| Compound | Case | Functional | Remark | Initial-state In 1s binding energy relative to the average for indium in the defect-free film [eV] | Initial-state ΔBE(In 1s) vs. the same atom without the defect [eV] |
|---|---|---|---|---|---|
| amorphous ternary oxide containing indium and gallium in a mole ratio of 2 to 1 | In atom (bonded to 6 O; 3.14 Å from the defect) at interstitial H (charge +1; as a hydroxyl; nearest metals Ga at 2.5 Å, In at 2.7 Å, In at 2.8 Å, Ga at 3.1 Å and In at 3.1 Å) | r²SCAN | not checked against measurements; a learned potential made the glass; includes a lasting rearrangement of the glass; without the cell's charged background, about 0.2 eV higher per unit of positive charge; with the core hole its sign may differ | -0.01 | 0.08 |